Simulation summary

SevenNet-0+D3(BJ) (machine-learned potential) gives a 2D form of BiSbTe3 [R-3m, No. 166] (thickness 1 layer) a cleaving energy of 0.43 J m⁻².
PBE+D3(BJ) predicts that a 2D form of 3R-NbS2 (4-layer) has a cleaving energy of 0.59 J m⁻².